According to r2SCAN+rVV10 shifted to the HSE06 gap, Cs4ThO4 (space group C2/m) has a n(589 nm) at 21° from the a axis of 1.95, a RI at 589 nm (along b) of 1.99 and a refractive index n for 589 nm light polarised at 10° to the c axis of 2.00. At the r2SCAN+rVV10 shifted to the HSE06 gap level, Cs₃InSe₃ (space group C2/m) shows a refractive index n for 589 nm light polarised at 36° to the c axis of 2.06, a RI at 589 nm (along b) of 2.15 and a n(589 nm) at 49° from the a axis of 2.18. According to r2SCAN shifted to the HSE06 gap, Li3ReO4 (space group P2/c) has a n (λ = 589 nm, E nearly ⊥ bc) of 2.28, a RI at 589 nm (along b) of 3.04 and a refractive index n for 589 nm light polarised at 5° to the c axis of 4.51. At the r2SCAN+rVV10 shifted to the HSE06 gap level, Rb₄Y₃USe₈ (space group R3̄m) shows an index of refraction at 589 nm for light polarized perpendicular to the c-axis of 2.21 and a refractive index nc at 589 nm of 2.24. At the r2SCAN+U shifted to the HSE06 gap level, CaMg₆MnO₈ (space group P4/mmm) shows an index of refraction at 589 nm for light polarized perpendicular to the c-axis of 1.81 and a refractive index nc at 589 nm of 1.79. According to r2SCAN+rVV10 shifted to the HSE06 gap, Ba₅Sb₈S₁₇ (space group C2/c) has a refractive index n for 589 nm light polarised at 45° to the c axis of 2.71, a RI at 589 nm (along b) of 3.18 and a n(589 nm) at 30° from the a axis of 3.30. At the r2SCAN+rVV10 shifted to the HSE06 gap level, Ca₄SbNTe (space group Cmcm) shows a real part of the refractive index for E ∥ a at 589 nm of 3.05, a RI at 589 nm (along b) of 2.94 and a refractive index nc at 589 nm of 3.04. At the r2SCAN+U shifted to the HSE06 gap level, Na₂Ba₃Cr₄F₂₀ (space group P2₁/c) shows a n(589 nm) at 11° from the a axis of 1.52, a refractive index n for 589 nm light polarised at 26° to the c axis of 1.52 and a RI at 589 nm (along b) of 1.53. At the r2SCAN+rVV10 shifted to the HSE06 gap level, C₉H₃Co₂FO₆ (space group C2/c) shows a n(589 nm) at 13° from the a axis of 1.57, a RI at 589 nm (along b) of 1.83 and a refractive index n for 589 nm light polarised at 38° to the c axis of 1.87. At the r2SCAN shifted to the HSE06 gap level, Lu₅Re₂O₁₂ (space group C2/m) shows a refractive index n for 589 nm light polarised at 7° to the c axis of 2.17, a n (λ = 589 nm, E nearly ⊥ bc) of 2.37 and a RI at 589 nm (along b) of 3.98. At the r2SCAN+U+rVV10 shifted to the HSE06 gap level, K₃Na₃VBr₈ (space group R3̄m) shows an index of refraction at 589 nm for light polarized perpendicular to the c-axis of 1.68 and a refractive index nc at 589 nm of 1.69. According to r2SCAN shifted to the HSE06 gap, Rb3RhF7 (space group Cm) has a refractive index n for 589 nm light polarised at 38° to the c axis of 1.52, a n(589 nm) at 37° from the a axis of 1.57 and a RI at 589 nm (along b) of 1.57. According to r2SCAN shifted to the HSE06 gap, AlSnSbO6 (space group P-31c) has an index of refraction at 589 nm for light polarized perpendicular to the c-axis of 1.96 and a refractive index nc at 589 nm of 1.90. According to r2SCAN shifted to the HSE06 gap, Mg₂ZrS₄ (space group Cmcm) has a real part of the refractive index for E ∥ a at 589 nm of 3.04, a RI at 589 nm (along b) of 2.98 and a refractive index nc at 589 nm of 2.80. At the r2SCAN+rVV10 shifted to the HSE06 gap level, FrAg₃S₂ (space group P3̄m1) shows an index of refraction at 589 nm for light polarized perpendicular to the c-axis of 2.41 and a refractive index nc at 589 nm of 2.24. At the r2SCAN+rVV10 shifted to the HSE06 gap level, Rb₂Na₂P₂Se₆ (space group C2/m) shows a n(589 nm, E ⊥ ab) of 2.08, a real part of the refractive index for E ∥ a at 589 nm of 2.26 and a RI at 589 nm (along b) of 2.28.